Simulation summary

Compound, Space group, Case, Method, Nearest-neighbor C–N distance (3 N atoms) [Å], C–N stretching force constant for the 3 nearest N neighbors [eV/Å²], d(C–N) for the 4th nearest N atom [Å], Bond-stretching force constant k between C and its 4th closest N atom [eV/Å²]
BN, "F4̄3m, No. 216", "C_{B} center, neutral, 1 unpaired electron", r²SCAN, 1.46, 16.7, 2.05, 6.1